- GaPb (space group C2/m): PBEsol average nearest-neighbor distance at the 11-coordinate Ga site 3.175 Å